Simulation summary

trigonal Sn2TiS5Se (P3m1), uniaxial [0001] strain of +1.5% / MACE-MPA-0+D3(BJ) (machine-learned potential) / V/N: 22.0 Å³ per atom